Calculated properties

## TiZrNiSi3 [Pm]
PBEsol+DMFT results
largest long-lived d-shell local moment in the paramagnetic state: 0.104 Bohr magnetons
largest instantaneous d-shell magnetic moment: 1.634 Bohr magnetons
mass enhancement m*/m: 1.137

## NbSi4C5 [P3m1], neutral C vacancy (site 5 of 5), cell size N_atoms = 70
DFT (LDA) results
DOS near E_F (about ±0.4 eV): 0.279 states/eV per atom

## Au2GaSn2 [Cmc2_1], (010) slab, film thickness 6.5 Å
DFT (PBEsol) results
E_surf: 0.59 J/m^2

## B8N3P4As [Pmm2], neutral B on the As site, cell size N_atoms = 64
GFN1-xTB (tight binding) results
computed HOMO-LUMO energy gap ΔE_HL: 0.000 eV

## Y2I3 [C2/m], neutral Y vacancy (9-fold site), 30-atom cell, I-rich
HSE06+D3(BJ) results
remark: doubtful: it includes the strain energy of another functional's geometry
ΔE_f: -1.69 eV

## Y2CdGe2 [P4/mbm], Zn substituting for Cd, 1 in 6
DFT (PBEsol) results
substitutional energy: 0.18 eV

## MgNbCo2 [Fm-3m], (110) surface, 4.2 Å film
rVV10+SOC results
remark: doubtful: it includes the strain energy of another functional's geometry
E_surf: 1.89 J/m^2

## Ag2CuIn4 [C2/m], (110) slab, film thickness 8.1 Å
DFT (PBEsol) results
E_surf: 0.87 J/m^2

## TiTa4NbC6 [Pmm2]
DFT (r2SCAN) results
a-axis lattice constant: 3.143 Å
b-axis length: 4.450 Å
unit-cell parameter c: 9.423 Å

## Ti2CoCu3Al2 [Pm]
hybrid DFT (HSE06) results
B_0: 137 GPa

## BaTa2Se3S3 [Cm]
DFT (LDA) results
computed electronic band gap: 0.92 eV

## Ba3TcO6 [C2/m], (010) slab, film thickness 9.0 Å
DFT (r2SCAN) results
DOS near E_F (about ±0.2 eV): 0.568 states/eV per atom